First-principles data

Task: estimate the r2SCAN result for Hf5Sc [P-62m, #189].
Answer: elastic stiffness C11 183 GPa, elastic stiffness C12 59.6 GPa, elastic stiffness C13 58.0 GPa, elastic stiffness C33 183 GPa and elastic stiffness C44 60.3 GPa

Q: What does r2SCAN give for Ca13Nb3Si8O36 [P1]?
A: The elastic stiffness C11 is 200 GPa, the elastic stiffness C12 is 69.7 GPa, the elastic stiffness C13 is 57.0 GPa, the elastic stiffness C22 is 182 GPa, the elastic stiffness C23 is 71.8 GPa and the elastic stiffness C33 is 149 GPa.

Task: estimate the r2SCAN+rVV10 result for C17H11ClO2 [P21].
Answer: elastic stiffness C46 0.3 GPa

Q: What does r2SCAN give for Zn3Ni4Nb [R-3m, #166]?
A: The elastic stiffness C11 is 280 GPa, the elastic stiffness C12 is 143 GPa, the elastic stiffness C13 is 102 GPa, the elastic stiffness C33 is 340 GPa, the elastic stiffness C44 is 31.7 GPa and the elastic stiffness C14 is -42.0 GPa.

Task: estimate the r2SCAN+U result for AuFeSr2O6 [C2/m, #12].
Answer: elastic stiffness C46 6.3 GPa

Q: What does r2SCAN give for Zr2Cu2In [P42/mnm]?
A: The elastic stiffness C11 is 193 GPa, the elastic stiffness C12 is 86.1 GPa, the elastic stiffness C13 is 90.2 GPa, the elastic stiffness C33 is 191 GPa, the elastic stiffness C44 is 76.0 GPa and the elastic stiffness C66 is 72.9 GPa.

Task: estimate the r2SCAN+rVV10 result for SnI4O12 [P-1, #2].
Answer: elastic stiffness C45 -6.6 GPa, elastic stiffness C46 -5.5 GPa and elastic stiffness C56 11.3 GPa

Task: estimate the r2SCAN+U result for V9Sc7O24 [P1, #1].
Answer: elastic stiffness C44 86.5 GPa, elastic stiffness C55 73.0 GPa, elastic stiffness C66 88.8 GPa, elastic stiffness C14 -0.2 GPa, elastic stiffness C15 -5.6 GPa and elastic stiffness C16 -1.3 GPa

Task: estimate the r2SCAN+rVV10 result for C13H11N3O [P-1, #2].
Answer: elastic stiffness C24 -2.2 GPa, elastic stiffness C25 3.4 GPa, elastic stiffness C26 -2.3 GPa, elastic stiffness C34 -9.0 GPa, elastic stiffness C35 7.7 GPa and elastic stiffness C36 -2.2 GPa

Task: estimate the r2SCAN+U+rVV10 result for FeTe3O7Cl [P21/c, #14].
Answer: elastic stiffness C46 0.5 GPa

Q: What does r2SCAN+rVV10 give for C11H15N5S [P-1]?
A: The elastic stiffness C45 is 1.1 GPa, the elastic stiffness C46 is -1.1 GPa and the elastic stiffness C56 is 0.9 GPa.

Q: What does r2SCAN+U give for FeMgF6 [P-1, #2]?
A: The elastic stiffness C24 is 18.0 GPa, the elastic stiffness C25 is -9.0 GPa, the elastic stiffness C26 is -4.0 GPa, the elastic stiffness C34 is -2.8 GPa, the elastic stiffness C35 is 1.4 GPa and the elastic stiffness C36 is -2.8 GPa.

Q: What does r2SCAN give for Ca4Co3C5 [P-1]?
A: The elastic stiffness C45 is -2.3 GPa, the elastic stiffness C46 is 0.2 GPa and the elastic stiffness C56 is 2.9 GPa.

Q: What does r2SCAN give for Bi8La10O27 [P1, #1]?
A: The elastic stiffness C45 is 0.0 GPa, the elastic stiffness C46 is -0.2 GPa and the elastic stiffness C56 is -1.5 GPa.

Q: What does r2SCAN+rVV10 give for BiAu2Y2 [P4/mbm, #127]?
A: The elastic stiffness C11 is 117 GPa, the elastic stiffness C12 is 77.0 GPa, the elastic stiffness C13 is 74.6 GPa, the elastic stiffness C33 is 113 GPa, the elastic stiffness C44 is 31.8 GPa and the elastic stiffness C66 is 36.8 GPa.

Task: estimate the r2SCAN result for Cu5Si [Cmmm, #65].
Answer: elastic stiffness C44 98.2 GPa, elastic stiffness C55 76.3 GPa and elastic stiffness C66 96.2 GPa